Computed values

[SevenNet-l3i5 (machine-learned potential)] ScNb2Si2 (P4/mbm) (remark: without LO-TO splitting): highest zone-center phonon frequency = 420 cm⁻¹
[PBEsol] ScFeAl2 (P4/mmm, tetragonal) (remark: doubtful: it relaxed to a cell whose proportions differ from the given one's by over 8%; without LO-TO splitting): highest zone-center phonon frequency = 379 cm⁻¹
[PET-MAD-S 1.6 (machine-learned potential)] BaScAs (P4/nmm, tetragonal) (remark: without LO-TO splitting): highest zone-center phonon frequency = 282 cm⁻¹
[EAM (force field)] CoCu2 (P-6m2, hexagonal) (remark: without LO-TO splitting): highest zone-center phonon frequency = 285 cm⁻¹
[SevenNet-l3i5 (machine-learned potential)] Mg5Pd4Sn (P4/mmm) (remark: without LO-TO splitting): highest zone-center phonon frequency = 262 cm⁻¹
[SevenNet-l3i5 (machine-learned potential)] Ir2CuO6 (P42/mnm) (remark: without LO-TO splitting): highest zone-center phonon frequency = 717 cm⁻¹
[PBEsol] KTl2Br3 (Immm, orthorhombic) (remark: without LO-TO splitting): highest zone-center phonon frequency = 116 cm⁻¹
[PET-MAD-S 1.6 (machine-learned potential)] Ba2Ca3Ag2 (C2/m) (remark: doubtful: it relaxed to a cell whose proportions differ from the given one's by over 8%; without LO-TO splitting): highest zone-center phonon frequency = 164 cm⁻¹
[PBEsol] ZrTi2Nb2N5 (I4mm, tetragonal) (remark: without LO-TO splitting): highest zone-center phonon frequency = 600 cm⁻¹
[PBEsol] MgNiIn (Pnma, orthorhombic) (remark: without LO-TO splitting): highest zone-center phonon frequency = 276 cm⁻¹
[PET-OMat-S (machine-learned potential)] ordered In0.5Ga0.5P0.25Sb0.75 (P3m1, trigonal) (remark: without LO-TO splitting): highest zone-center phonon frequency = 311 cm⁻¹
[PBEsol] MgCd4Se2Te3 (R3m) (remark: without LO-TO splitting): highest zone-center phonon frequency = 272 cm⁻¹
[MACE-MPA-0 (machine-learned potential)] Ga3Al2N2P3 (I-4m2, tetragonal) (remark: without LO-TO splitting): highest zone-center phonon frequency = 478 cm⁻¹
[PET-OMat-S (machine-learned potential)] SrRhNiGa2 (I-4m2, tetragonal) (remark: without LO-TO splitting): highest zone-center phonon frequency = 248 cm⁻¹
[MACE-MPA-0 (machine-learned potential)] SnNi2Se3 (P-3m1, trigonal) (remark: without LO-TO splitting): highest zone-center phonon frequency = 242 cm⁻¹
[PBEsol] Sc2MnC2 (C2/m, monoclinic) (remark: without LO-TO splitting): highest zone-center phonon frequency = 767 cm⁻¹
[PBEsol] CaAu2AgAl2 (P-3m1, trigonal) (remark: without LO-TO splitting): highest zone-center phonon frequency = 276 cm⁻¹
[r2SCAN] Rh3CuGa4 (I4/mmm) (remark: without LO-TO splitting): highest zone-center phonon frequency = 254 cm⁻¹
[SevenNet-0 (machine-learned potential)] BaCuSn (C2/m) (remark: doubtful: it relaxed to a cell whose proportions differ from the given one's by over 8%; without LO-TO splitting): highest zone-center phonon frequency = 175 cm⁻¹
[PET-OMat-S (machine-learned potential)] CdSnAsSb (R3m, rhombohedral) (remark: without LO-TO splitting): highest zone-center phonon frequency = 208 cm⁻¹
[SevenNet-0 (machine-learned potential)] V11Ir (Immm, orthorhombic) (remark: without LO-TO splitting): highest zone-center phonon frequency = 229 cm⁻¹
[MACE-MPA-0 (machine-learned potential)] NaMn3O6 (C2/m, monoclinic) (remark: without LO-TO splitting): highest zone-center phonon frequency = 556 cm⁻¹
[PET-OMAD-S+D3(BJ) (machine-learned potential)] Cs2HgClBr3 (Immm) (remark: without LO-TO splitting): highest zone-center phonon frequency = 216 cm⁻¹
[PET-OMat-S (machine-learned potential)] Ti3W4 (Fmm2) (remark: without LO-TO splitting): highest zone-center phonon frequency = 225 cm⁻¹
[PBEsol] ordered Cs0.5Rb0.5PbBi (Imm2, orthorhombic) (remark: without LO-TO splitting): highest zone-center phonon frequency = 91 cm⁻¹
[PBEsol] RhNi3Si2 (Pmc21, orthorhombic) (remark: without LO-TO splitting): highest zone-center phonon frequency = 451 cm⁻¹
[PBEsol] SrCa3Zn (Cm, monoclinic) (remark: without LO-TO splitting): highest zone-center phonon frequency = 159 cm⁻¹
[SevenNet-l3i5 (machine-learned potential)] Ti3GeC (Cmcm) (remark: without LO-TO splitting): highest zone-center phonon frequency = 561 cm⁻¹
[MACE-MPA-0 (machine-learned potential)] PbSnSSe (R3m, rhombohedral) (remark: without LO-TO splitting): highest zone-center phonon frequency = 228 cm⁻¹
[PBEsol] CaPb2Te3 (P-3m1, trigonal) (remark: without LO-TO splitting): highest zone-center phonon frequency = 180 cm⁻¹
[PBEsol] NiAu5Cu6 (Cmmm) (remark: without LO-TO splitting): highest zone-center phonon frequency = 217 cm⁻¹
[PBEsol] TiPd7Cu4 (P-3m1, trigonal) (remark: without LO-TO splitting): highest zone-center phonon frequency = 245 cm⁻¹